ThFe2Si2 (I4/mmm, No. 139) by r2SCAN → Re(ε) at 633 nm 1.9, imaginary permittivity ε″ at 633 nm 18
AuScO2 (R-3m, No. 166) by r2SCAN → shear modulus μ 44.2 GPa, elastic modulus 121 GPa, Poisson's ratio 0.37, theoretical density 8.24 g/cm³, bulk modulus (K) 142 GPa, universal anisotropy 3.5
Ba4BiScTi4O15 (Cmmm, No. 65) by r2SCAN → mean atomic volume 12.8 Å^3/atom
Ca3La2Ru2 (C2/m, No. 12) by r2SCAN → ω_p 2.54 eV, rms band velocity at the Fermi level 3.36 ×10⁵ m/s, product of resistivity and mean free path 27.9 ×10⁻¹⁶ Ω m², minimum plasma frequency 1.96 eV, maximum Drude plasma frequency 2.90 eV, product of bulk resistivity and mean free path (ρ_0λ) along the optimal axis 20.7 ×10⁻¹⁶ Ω m²
ZnIn6Sb2 (P-62m, No. 189) by r2SCAN+rVV10 → density of states at the Fermi energy including spin-orbit interaction 0.46 per eV per atom
NaTlInCl6 (P-31c, No. 163) by r2SCAN+rVV10 → number of 6s electrons per thallium atom in filled states 1.5, centre of gravity of the occupied Tl 6s states with respect to the top of the valence band -4.40 eV, number of 6p electrons per thallium atom in filled states 1.0, number of 5s electrons per indium atom in filled states 0.8, centre of gravity of the occupied In 5s states with respect to the top of the valence band -7.34 eV, number of 5p electrons per indium atom in filled states 1.4
Rb2Mg5P4 (Cmcm, No. 63) by r2SCAN → hole eff. mass (a direction) 0.62 m_e, hole effective mass along c 0.78 m_e, hole mass along the b-axis 1.7 m_e
α-Li3CrF6 by r2SCAN+U → bulk modulus B_0 63 GPa
BaLaAgSe3 (Cmcm) by r2SCAN+rVV10 shifted to the HSE06 gap → computed energy difference ΔE (absorption onset minus band gap) 0.54 eV, direct absorption onset at α = 10 μm⁻¹ 3.48 eV, linear absorption coefficient (direct transitions, 589 nm) 0.00 per μm, ideal solar cell efficiency for a 0.5 μm thick absorber with direct absorption only 6.6 %
Y2NiPt3Ga2 (P3m1, No. 156) by r2SCAN → electronic density of states at the Fermi level N(E_F) 0.49 per eV per atom
Ag2Cd3Cl8 (C2/m, No. 12) by r2SCAN+rVV10 shifted to the HSE06 gap → principal refractive index at 589 nm (axis close to the bc-plane normal) 1.89, index of refraction along b at a wavelength of 589 nm 1.93, refractive index (589 nm, 7° from c) 1.93
RbAuBr4 (P2_1/c, No. 14) by HSE06 → computed E_gap 2.44 eV
Ru2Sb2O7 (Fd-3m, No. 227) by r2SCAN + spin-orbit coupling → valence-band spin splitting 0.00 meV, valence-band spin-splitting coefficient α 0.00 eV Å, SOC-induced conduction-band spin splitting 0.00 meV, CB spin-splitting coefficient α 0.00 eV Å
Cs2Cu2IrO6 (R-3m, No. 166) by r2SCAN+U → bare Drude plasma energy 2.02 eV, smallest principal value of unscreened ħω_p 0.51 eV, position of the lowest plasmon resonance 2.81 eV, extent of the optically clear region above the plasmon energy 0.00 eV, solar absorptance at zero transmittance 57 %, visible light transmittance of a 10 nm film 67 %
WBe12 (I4/mmm, No. 139) by r2SCAN → average net Bader charge per W atom -1.80 e, average net Bader charge per Be atom 1.16 e
Sr3Fe2ScO9 (P-3m1) by HSE06 → computed E_gap 0.00 eV
Na3TlO2 (Pnma, No. 62) by r2SCAN → single-crystal elastic constant C11 81.1 GPa, single-crystal elastic constant C12 25.7 GPa, single-crystal elastic constant C13 25.8 GPa, single-crystal elastic constant C22 80.6 GPa, single-crystal elastic constant C23 24.2 GPa, single-crystal elastic constant C33 69.2 GPa
Ba3Gd2IrO9 (P-3m1, No. 164) by r2SCAN → average net Bader charge per Ba atom 1.59 e, average net Bader charge per Gd atom 2.09 e, average net Bader charge per Ir atom 2.30 e, average net Bader charge per O atom -1.25 e
NaMgP (P4/nmm, No. 129) by r2SCAN → effective mass of electrons 0.40 m_e
ScZrNi2 (Amm2, No. 38) by r2SCAN → volume-normalized absorption cross section of a small nanosphere in water (400–700 nm) 15 μm²/μm³, volume-normalized absorption cross section of a small nanosphere in water (700–1350 nm) 5.4 μm²/μm³
CsBiZnF6 (P-31c) by r2SCAN + spin-orbit coupling → valence-band spin splitting 0.00 meV, valence-band spin-splitting coefficient α 0.00 eV Å, SOC-induced conduction-band spin splitting 0.00 meV, CB spin-splitting coefficient α 0.00 eV Å
TiVRu2 (Fm-3m) by r2SCAN → bulk modulus B_0 240 GPa
K6Pb2O5 (P-1, No. 2) by r2SCAN → hole effective mass m_h* at 8° to the [101] axis 5.1 m_e, hole effective mass m_h* at 30° to the [1−1−1] axis 16 m_e, hole effective mass at 17° from the normal to the ac plane 31 m_e
Mg2Mn3O8 (P6_3mc, No. 186) by r2SCAN+U → μ_0M_s 0.79 T
ordered YTe0.2Se0.8 (C2/m, No. 12) by r2SCAN+rVV10 → main component V_zz of the EFG tensor at Te 3.22 ×10²¹ V/m², quadrupole asymmetry parameter for tellurium 0.43
YPd4 (Imma, No. 74) by r2SCAN → bare Drude plasma energy 4.07 eV, smallest principal value of unscreened ħω_p 3.29 eV, position of the lowest plasmon resonance 9.53 eV, solar absorptance at zero transmittance 43 %, visible light transmittance of a 10 nm film 23 %, hyperbolic bandwidth 0.00 eV
Fe6IrPt5 (Immm, No. 71) by r2SCAN → mean atomic volume 13.8 Å^3/atom
Ca2GeI6 (P-31m, No. 162) by r2SCAN+rVV10 → average net Bader charge per Ca atom 1.51 e, average net Bader charge per Ge atom 0.77 e, average net Bader charge per I atom -0.63 e
Ag4Ni2F9 (C2/c, No. 15) by r2SCAN+U (remark: elastically unstable) → single-crystal elastic constant C11 100 GPa, single-crystal elastic constant C12 75.5 GPa, single-crystal elastic constant C13 60.3 GPa, single-crystal elastic constant C22 89.3 GPa, single-crystal elastic constant C23 51.6 GPa, single-crystal elastic constant C33 59.4 GPa
Ag4Au2Ga (P-1, No. 2) by r2SCAN → average Bader volume of Ag 16.6 Å^3, average Bader volume of Au 19.4 Å^3, average Bader volume of Ga 15.0 Å^3
Ag3Zn3Ga2 (C2/m, No. 12) by r2SCAN → volume-normalized absorption cross section of a small nanosphere in water (400–700 nm) 9.3 μm²/μm³, volume-normalized absorption cross section of a small nanosphere in water (700–1350 nm) 2.4 μm²/μm³
C12H11BrO2 (P2_1, No. 4) by r2SCAN+rVV10 → electron density-of-states effective mass 2.1 m_e, CB effective density of states at 300 K 7.5e+19 cm^-3, energy distance from the lowest conduction band to the next 0.02 eV, effective hole mass 5.4 m_e, hole density-of-states effective mass 7.2 m_e, N_v at 300 K 4.8e+20 cm^-3